Within GGA-PBEsol, ordered Mg$_{0.8}$Hg$_{0.2}$S$_{0.2}$Se$_{0.8}$ (R3m, no. 160) (remark: doubtful) is found to have an average high-frequency dielectric constant of 5.953 and a polarization-averaged long-wavelength refractive index of 2.440.
Bi$_{2}$In$_{2}$SO$_{5}$ (P1, no. 1) was studied in r²SCAN, where its average high-frequency dielectric constant equals 6.177 and its polarization-averaged long-wavelength refractive index equals 2.485.
CdLuNO (Pmma) (on the lattice of MgLuNO) was studied in GGA-PBEsol (remark: doubtful), where its average high-frequency dielectric constant equals 6.192 and its polarization-averaged long-wavelength refractive index equals 2.488.
Within GGA-PBEsol, ordered Hg$_{0.25}$Mg$_{0.75}$Te (Amm2, no. 38) (uniaxially strained by -1% along [001]) (remark: doubtful) is found to have an average high-frequency dielectric constant of 7.353 and a polarization-averaged long-wavelength refractive index of 2.712.
Tl$_{2}$HSBr (P2$_{1}$/m, no. 11) was studied in GGA-PBEsol, where its average high-frequency dielectric constant equals 7.139 and its polarization-averaged long-wavelength refractive index equals 2.672.
Within GGA-PBEsol, KNaZr2O6 (Cm) is found to have an average high-frequency dielectric constant of 3.864 and a polarization-averaged long-wavelength refractive index of 1.966.
Within EV93, ScPdAs (F$\bar{4}$3m, no. 216) (remark: doubtful) is found to have an average high-frequency dielectric constant of 17.62 and a polarization-averaged long-wavelength refractive index of 4.198.
Within EV93, K$_{2}$PtSeS (C2/c, no. 15) is found to have an average high-frequency dielectric constant of 5.175 and a polarization-averaged long-wavelength refractive index of 2.275.
ordered CaGeTe$_{1.5}$Se$_{0.5}$ (Pm, no. 6) was studied in r²SCAN, where its average high-frequency dielectric constant equals 11.26 and its polarization-averaged long-wavelength refractive index equals 3.356.
ordered Zn$_{0.25}$Cd$_{0.75}$Te$_{0.75}$Se$_{0.25}$ (R3m, no. 160) was studied in GGA-PBEsol (remark: doubtful: two programs disagree under PBEsol), where its average high-frequency dielectric constant equals 9.003 and its polarization-averaged long-wavelength refractive index equals 3.001.
Within r²SCAN, MgInBr$_{3}$ (Pm$\bar{3}$m, no. 221) is found to have an average high-frequency dielectric constant of 4.188, a polarization-averaged long-wavelength refractive index of 2.046 and an extraordinary minus ordinary refractive index of 0.000.
Within SOGGA, ZnInGaS3Te (P1) is found to have an average high-frequency dielectric constant of 7.072 and a polarization-averaged long-wavelength refractive index of 2.659.
Cs$_{2}$AuAs (Cmcm, no. 63) (+1.5% (001) biaxial strain, out-of-plane dimension fixed) was studied in r²SCAN (remark: doubtful), where its average high-frequency dielectric constant equals 6.256 and its polarization-averaged long-wavelength refractive index equals 2.501.
KIrSe$_{2}$ (P$\bar{3}$m1, no. 164) was studied in GGA-PBEsol (remark: doubtful), where its average high-frequency dielectric constant equals 10.36 and its polarization-averaged long-wavelength refractive index equals 3.219.
Au$_{3}$VTe$_{4}$ (P$\bar{4}$3m, no. 215) was studied in GGA-PBEsol (remark: doubtful), where its average high-frequency dielectric constant equals 13.31, its lattice thermal conductivity (κ$_{xx}$ + κ$_{yy}$ + κ$_{zz}$)/3 at 300 K equals 2.187 W/(m K), its directionally averaged lattice thermal conductivity at 300 K without isotope scattering equals 2.195 W/(m K) and its polarization-averaged long-wavelength refractive index equals 3.649.
Li$_{2}$BiSbS$_{4}$ (P2/m, no. 10) was studied in LDA (remark: doubtful), where its average high-frequency dielectric constant equals 10.65 and its polarization-averaged long-wavelength refractive index equals 3.263.
Within r²SCAN+D3(BJ), ordered KSe$_{0.25}$S$_{0.75}$ (P3m1, no. 156) is found to have an average high-frequency dielectric constant of 3.332 and a polarization-averaged long-wavelength refractive index of 1.825.
Within EV93, Cs$_{4}$AuCuAs$_{2}$ (C2/m, no. 12) is found to have an average high-frequency dielectric constant of 6.451 and a polarization-averaged long-wavelength refractive index of 2.540.
Within SOGGA11, LiVN$_{2}$ (I$\bar{4}$2d, no. 122) is found to have an average high-frequency dielectric constant of 9.264, a polarization-averaged long-wavelength refractive index of 3.044 and an extraordinary minus ordinary refractive index of 0.415.
RbLi2BiCl6 (R-3) was studied in GGA-PBEsol, where its average high-frequency dielectric constant equals 2.914, its polarization-averaged long-wavelength refractive index equals 1.707 and its extraordinary minus ordinary refractive index equals -0.189.
BaSrH$_{3}$Br (C2/m, no. 12) was studied in r²SCAN+D3(BJ), where its average high-frequency dielectric constant equals 3.983 and its polarization-averaged long-wavelength refractive index equals 1.996.
Cu$_{2}$ZnZrSe$_{4}$ (I$\bar{4}$2m, no. 121) was studied in GGA-PBEsol (remark: doubtful), where its average high-frequency dielectric constant equals 10.54 and its polarization-averaged long-wavelength refractive index equals 3.246.
Within GGA-PBEsol, Ba2PCl (R-3m) (remark: doubtful) is found to have an average high-frequency dielectric constant of 5.905 and a polarization-averaged long-wavelength refractive index of 2.430.
Within GGA-PBEsol, ordered Mg$_{0.4}$Cd$_{0.6}$Se$_{0.2}$S$_{0.8}$ (Cm, no. 8) is found to have an average high-frequency dielectric constant of 5.455 and a polarization-averaged long-wavelength refractive index of 2.336.